Q: What does r2SCAN meta-GGA give for a neutral vacant Sn site in tetragonal ordered Sn₀.₅Si₀.₅C [P-4m2] (32-atom cell, μ_i = μ_i(pure element))?
A: The E_f is 5.30 eV.

Q: What does DFT (PBEsol) give for a (0 1 0)-oriented orthorhombic ordered Zr₀.₅Ti₀.₅Si surface [Pmn2₁] (13.5 Å thick film)?
A: The average DOS within approximately ±0.2 eV of the Fermi level is 0.538 states/eV per atom.

Q: What does DFT (PBE) give for a (1 1 0)-oriented cubic Ta₃Ti surface [Fm-3m] (4.7 Å thick film)?
A: The average nearest-neighbor distance is 2.663 Å, the slab thickness d between the centres of the outermost atoms is 2.459 Å and the shortest nearest-neighbor distance is 2.654 Å.

Q: What does HSE06 hybrid DFT give for a (11-20)-oriented hexagonal KCaCO₃F surface [P-6m2] (12.9 Å thick film)?
A: The IP is 7.02 eV.

Q: What does DFT (PBEsol) give for the (010) surface of NiTi [P21/m] (8.0 Å film)?
A: The surface formation energy is 2.39 J/m2.

Q: What does DFT (PBE) give for a (0 0 1)-oriented monoclinic PdNiSi₂ surface [P2₁/m] (11.7 Å thick film)?
A: The vacuum work function is 4.52 eV.

Task: estimate the r2SCAN meta-GGA result for NbTaC [P3m1].
Answer: average DOS within approximately ±0.2 eV of the Fermi level 0.245 states/eV per atom and mean magnitude of the group velocity on the Fermi surface 3.684 10⁵ m/s

Q: What does vdW-DF-cx give for a (1 1 0)-oriented c-boron nitride surface (10.2 Å thick film)?
A: The IP is 6.76 eV.

Q: What does DFT (PBE) give for a (11-20)-oriented trigonal ordered Mg₀.₂₅Zn₀.₇₅O surface [P3m1] (4.9 Å thick film)?
A: The average nearest-neighbor distance is 1.916 Å, the slab thickness d between the centres of the outermost atoms is 3.308 Å and the shortest nearest-neighbor distance is 1.869 Å.

Task: estimate the DFT (PBEsol) result for the (11-20) surface of CoPdNi [P3m1] (7.8 Å film).
Answer: surface formation energy 2.16 J/m2

As measured, NaCrSe2 (R-3m) has an ordered moment of 2.3 μB (for Cr, neutron diffraction).
Q: What does r2SCAN+rVV10 give for rhombohedral NaCrSe₂ [R-3m]?
A: The highest spin magnetic moment among all atomic sites is 2.957 Bohr magnetons.

Q: What does WC give for a (1 0 0)-oriented orthorhombic WNb surface [Cmmm] (11.2 Å thick film) (remark: doubtful: it includes the strain energy of another functional's geometry)?
A: The surface formation energy is 3.62 J/m2.